First-principles data

KHg₂(110) (space group Imma, No. 74), 4.3 Å thick layer by DFT (r2SCAN) (remark: doubtful) -> density of states within about 0.2 eV of the Fermi level 0.607 states/eV per atom